Simulation summary

Crystal & Theory & Remark & Electronic reaction energy [eV] & Reaction free energy with each gas at 1 bar (200 °C) [eV] & Reaction free energy with each gas at 1 bar (300 °C) [eV] & Reaction free energy with each gas at 1 bar (400 °C) [eV] \\
\hline
reaction Mo(CH2CHCH2)Cp(CO)2(g) + 3 CH3CH2OH(g) → Mo(s) + 8/3 CH3CHCH2(g) + 3 CH3CHO(g) + 2 CO(g) & optB88-vdW//rev-vdW-DF2 & this method missed its lab check, putting depositions too far uphill & 3.03 & -0.47 & -1.11 & -1.75 \\
reaction Ru(C2H5)Cp(CO)2(g) + 16 H2O(g) → Ru(s) + 9 CO2(g) + 21 H2(g) & optB88-vdW//rev-vdW-DF2 & this method missed its lab check, putting depositions too far uphill & 5.90 & -4.26 & -5.60 & -7.01 \\